{"formula": "Mg₂GeSiN₄", "sg": "Pc, #7", "case": "uniaxial strain ∥ [100]: +2.4%", "xc": "PBE", "electron effective mass [m_e]": 0.29}
{"formula": "HfTiSiGeO₈", "sg": "I4̄m2, #119", "case": "in the HfZrSiGeO₈ lattice", "xc": "mBJ", "remark": "doubtful", "electron effective mass [m_e]": 7.37}
{"formula": "GeC₇", "sg": "P4̄3m, #215", "case": "biaxial ε∥ = -0.5%, (001) plane", "xc": "PBE", "electron effective mass [m_e]": 0.43}
{"formula": "wurtzite beryllia", "xc": "AM05", "electron effective mass [m_e]": 0.60}
{"formula": "Ga2InP3", "sg": "P3m1", "xc": "LDA", "electron effective mass [m_e]": 0.08}
{"formula": "MgZnSe₂", "sg": "P3m1, #156", "case": "uniaxial strain ∥ [112̄0]: +0.75%", "xc": "PBE", "electron effective mass [m_e]": 0.13}
{"formula": "lithium metathiogermanate", "sg": "Cc, #9", "xc": "r²SCAN+rVV10", "electron effective mass [m_e]": 1.12}
{"formula": "YScInN₃", "sg": "Imm2, #44", "xc": "r2SCAN", "electron effective mass [m_e]": 0.42}
{"formula": "La₂YAl₃O₉", "sg": "Cmmm, #65", "case": "biaxial ε∥ = +2.4%, (001) plane", "xc": "PBEsol", "electron effective mass [m_e]": 0.49}
{"formula": "zinc tetraphosphide", "sg": "P4₁2₁2, #92", "case": "uniaxial strain ∥ [100]: +2.4%", "xc": "LAK", "remark": "doubtful", "electron effective mass [m_e]": 0.66}
{"formula": "ZrTiS₂Se₂", "sg": "P3m1, #156", "xc": "LAK", "remark": "doubtful: the gap is so narrow that the bands may be inverted", "electron effective mass [m_e]": 0.60}
{"formula": "Na₃ScF₂Br₄", "sg": "I4/mmm, #139", "xc": "r2SCAN", "remark": "doubtful", "electron effective mass [m_e]": 2.69}
{"formula": "21R-carborundum", "sg": "R3m, #160", "case": "uniaxial strain ∥ [0001]: +3%", "xc": "PBEsol", "electron effective mass [m_e]": 0.52, "lab value": "unstrained SiC (alpha, wurtzite, P63mc): electron mass = 0.6 m_e (300 K)"}
{"formula": "AuScTi₂O₆", "sg": "Pmm2, #25", "xc": "PBEsol", "electron effective mass [m_e]": 0.86}
{"formula": "scandium orthotantalate", "sg": "P4̄m2, #115", "case": "in the YTaO₄ lattice", "xc": "PBE", "remark": "doubtful", "electron effective mass [m_e]": 0.68}
{"formula": "Na2CoSnO4", "sg": "C2/m", "case": "+2% biaxial strain in the (001) plane, other dimensions held", "xc": "PBE", "remark": "doubtful: the gap is so narrow that the bands may be inverted", "electron effective mass [m_e]": 0.69}
{"formula": "PbGeO3", "sg": "Cmcm", "xc": "PBE+D3(BJ)", "electron effective mass [m_e]": 0.58}
{"formula": "scandium orthoniobate", "sg": "P4̄m2, #115", "case": "in the YNbO₄ lattice", "xc": "PBE", "remark": "doubtful", "electron effective mass [m_e]": 0.62}
{"formula": "Ca₃PbF₈", "sg": "Pm3̄m, #221", "xc": "PBE", "electron effective mass [m_e]": 1.11}
{"formula": "Ba₂TiSnO₆", "sg": "P4/mmm, #123", "case": "+2.4% axial strain along [001] at fixed cross-section", "xc": "SCAN", "electron effective mass [m_e]": 0.39}
{"formula": "GeHf₂O₆", "sg": "C2, #5", "xc": "PBEsol", "electron effective mass [m_e]": 0.63}
{"formula": "Na₂AgSbBr₆", "sg": "Fm3̄m, #225", "xc": "rVV10", "electron effective mass [m_e]": 0.26}
{"formula": "NaLaHf₂O₆", "sg": "I4̄2m, #121", "xc": "r2SCAN", "remark": "doubtful", "electron effective mass [m_e]": 1.25}
{"formula": "TiSi₂O₆", "sg": "C2, #5", "xc": "r2SCAN", "remark": "doubtful", "electron effective mass [m_e]": 6.53}